Q: What does HSE06 hybrid DFT give for tetragonal AuCu₂Zn (space group I4̄m2, #119)?
A: The volume is 14 Å³/atom.

Q: What does r2SCAN meta-GGA give for orthorhombic AgInSTe (space group I2₁2₁2₁, #24)?
A: The volume is 29 Å³/atom.

Q: What does BEEF-vdW give for tetragonal HfRhCuSi₂ (space group I4̄m2, #119)?
A: The density of states within about 0.2 eV of the Fermi level is 0.434 states/eV per atom.

Q: What does HSE06 hybrid DFT give for FrNiH (space group Cmcm) (remark: without LO-TO splitting)?
A: The highest zone-center phonon frequency is 1560 cm-1.

Q: What does MACE-MPA-0 (machine-learned potential) give for rhombohedral Ti₂NSb (space group R3m, #160)?
A: The formation energy is -1.1 eV/atom.

Q: What does DD-r2SCANH give for orthorhombic Br₃F (space group Cmc2₁, #36) (external pressure of 6 GPa)?
A: The theoretical smallest direct gap is 3.093 eV.

Q: What does DFT (PBEsol) give for tetragonal ordered MgS₀.₄Te₀.₆ (space group I4̄m2, #119)?
A: The volume is 28 Å³/atom.

Q: What does r2SCAN meta-GGA give for orthorhombic Zr₃SiS (space group Cmcm, #63)?
A: The volume is 19 Å³/atom.

Task: estimate the BEEF-vdW result for monoclinic Co₂CuAl₅ (space group Pm, #6).
Answer: formation energy -0.3 eV/atom

Task: estimate the DFT (PBEsol) result for rhombohedral AgIrS₂ (space group R3̄m, #166).
Answer: lowest optical phonon at the zone centre (negative if imaginary) -25.26 cm⁻¹

Task: estimate the r2SCAN meta-GGA result for Pb2ScNbO6 (space group P4/mmm).
Answer: density 8.008 g/cm³, mean distance to the nearest neighbour 2.143 Å, lattice constant a 4.058 Å, lattice constant c 8.164 Å and mean distance from the Sc site to its 6 nearest neighbours 2.062 Å

Q: What does r2SCAN meta-GGA give for W2Rh2CuAl3 (space group P4mm)?
A: The density is 10.39 g/cm³, the mean distance to the nearest neighbour is 2.655 Å, the lattice constant a is 3.786 Å, the lattice constant c is 8.004 Å and the mean distance from the Rh site to its 12 nearest neighbours is 2.685 Å.

Task: estimate the r2SCAN+rVV10 result for trigonal HfV₃Ga₂N₂ (space group P3m1, #156).
Answer: density of states within about 0.2 eV of the Fermi level 0.671 states/eV per atom

Q: What does GW (G0W0@PBEsol) give for AgP2 (space group P21/c)?
A: The theoretical smallest direct gap is 1.087 eV.

Q: What does r2SCAN meta-GGA give for rhombohedral CsInCl₂ (space group R3̄m, #166)?
A: The density is 3.528 g/cm³, the mean distance to the nearest neighbour is 3.298 Å, the lattice constant a is 4.769 Å, the lattice constant c is 22.84 Å and the mean distance from the Cl site to its 6 nearest neighbours is 3.351 Å.

Q: What does r2SCAN meta-GGA give for rhombohedral Sr₂AlTaO₆ (space group R3̄, #148)?
A: The lowest optical phonon at the zone centre (negative if imaginary) is 44.74 cm⁻¹, the mean electronic relative permittivity is 4.016, the long-wavelength refractive index (mean over directions) is 2.004 and the birefringence (extraordinary less ordinary index) is 0.000.